{"formula": "SnSi6Ge7", "sg": "R3m", "xc": "PET-MAD-S 1.6 (machine-learned potential)", "lowest optical phonon frequency at Γ (imaginary shown as negative) [cm⁻¹]": 35.57}
{"formula": "Al6C3P2", "sg": "R-3m, rhombohedral", "xc": "MACE-MPA-0 (machine-learned potential)", "V/N [Å3/atom]": 14.4}
{"formula": "Ge2ZrTiO6", "sg": "R3m", "case": "+1.2% uniaxial strain along [0001]", "xc": "optB88-vdW", "calculated band gap Eg [eV]": 2.53}
{"formula": "BeSO4", "sg": "I-4", "xc": "DFT (PBEsol)", "bulk modulus [GPa]": 32}
{"formula": "In3NAsSb", "sg": "P3m1, trigonal", "xc": "DFT (PBEsol)", "electronic density of states near the Fermi level (within about 0.4 eV) [states/eV per atom]": 0.154}
{"formula": "MoWSe2Te2", "sg": "P21/m, monoclinic", "case": "[100] axis strained by +2.25%, remaining dimensions unchanged", "xc": "PBE+D3(BJ)", "⟨dNN⟩ [Å]": 2.616, "smallest first-neighbour distance of selenium [Å]": 2.503, "longest Se–X distance (X = first-shell neighbor) [Å]": 2.555}
{"formula": "Zn3Au", "sg": "P-6m2, hexagonal", "xc": "WC", "electronic density of states near the Fermi level (within about 0.2 eV) [states/eV per atom]": 0.213, "Hill-averaged shear modulus GH [GPa]": 44.72, "modulus of elasticity (Hill average) [GPa]": 119.9, "elastic stiffness constant C11 [GPa]": 170.3, "elastic stiffness constant C12 [GPa]": 107.4, "elastic stiffness constant C13 [GPa]": 86.13}
{"formula": "NbNiGe2Si2", "sg": "C2", "xc": "DFT (PBE)", "electronic density of states near the Fermi level (within about 0.2 eV) [states/eV per atom]": 0.723}